LDA predicts that nickel indium antimonide (Ni9In2Sb) in P-3m1 (remark: doubtful: it includes the strain energy of another functional's geometry) has a mixing enthalpy with respect to Pm-3m Ni3In and Pm-3m Ni3Sb of -26.75 meV/atom.